bare wurtzite ZnO(10-10), recoil ejection of O from the surface, O knocked outward at 0° to the surface normal, no atom higher, 3 O-Zn bonds to the substrate, 1.34 nm² supercell at 0 K by r²SCAN -> mean length of its O-Zn bonds to the surface (before the kick) 1.89 Å, q(O) of the kicked atom (Bader partitioning, before recoil) -1.22 e, mean Bader charge on the bonded Zn neighbors before the kick 1.25 e